First-principles data

| crystal | space group | system | measured | theory | calculated energy gap [eV] |
|---|---|---|---|---|---|
| Nb2CSe2 | R-3m, rhombohedral | in the unit cell of Nb2CS2 | - | vdW-DF-cx | 0.0 |
| MnCo3Ga2 | P-3m1 | at 3 GPa | - | OFR2 | 0.0 |
| Cs2LaInI6 | P4/mmm | - | - | hybrid DFT (HSE06) | 0.0 |
| Fe3Pd5 | Cmmm | spins alternating (100) planes | - | DFT-PBEsol | 0.0 |
| La9Fe2Sn3 | P-3m1, trigonal | - | - | vdW-DF-cx | 0.0 |
| Zr4S5Se2Te | P3m1, trigonal | pressurized to 8 GPa | - | HSEsol | 0.0 |
| D022 NbAl3 | I4/mmm | +1.5% shear strain between [100] and [001] | unstrained NbAl3 (tI8 (Al3Ti type), I4/mmm): band gap 0 eV (a metal, no gap) | WC | 0.0 |
| cesium hexafluorohafnate (Cs2HfF6) | Fm-3m, cubic | - | - | hybrid DFT (HSE06) | 9.6 |
| WMo2Se4Te2 | P3m1 | - | - | N12-SX | 0.9 |
| SnTeS4 | P-1, triclinic | -0.5% (100) biaxial strain | - | vdW-DF-cx | 0.9 |
| KHTeO3 | P-1 | - | - | DFT (LDA) | 3.2 |
| PtCo3Al | Imm2, orthorhombic | - | - | DFT-PBEsol | 0.0 |